{"formula": "K on W's site in amorphous Ru46W28N26", "case": "mean over sites", "xc": "r2SCAN meta-GGA", "remark": "not checked against measurements; a learned potential made the glass; only 2 sites gave a value", "substitution energy (against bulk K and bulk W) [eV]": 3.34}
{"formula": "baddeleyite-type HfO2", "case": "lanthanum on the hafnium site next to interstitial copper, charge 0, atom: Cu with 5 O at 1.96 to 2.49 Å and 3 Hf at 2.50 to 2.79 Å, part of the defect", "xc": "HSE06 ΔSCF on r2SCAN geometries", "remark": "such values missed their lab check, which had only other elements", "core-level Cu 2p binding-energy shift (relative to Cu on Hf's site at charge -3) [eV]": 2.91}
{"formula": "gaseous RhCp(PH3)", "case": "name: (cyclopentadienyl)(phosphine)rhodium", "xc": "CCSD(T)//ωB97X-D3(BJ)", "remark": "not checked against measurements", "anion vertical detachment energy [eV]": 1.35}
{"formula": "antipolar Pbca HfO2 co-doped with 12.5% La and 6.25% Si on the cation sublattice and charge-compensated by 3.12% vacancies on the O sublattice", "case": "stress-free, Hf26La4Si2O62 SQS supercell, one configuration", "xc": "r2SCAN+rVV10", "remark": "not checked against measurements", "shortest edge of the pseudocubic cell [Å]": 5.054, "middle edge of the pseudocubic cell [Å]": 5.127, "longest edge of the pseudocubic cell [Å]": 5.281}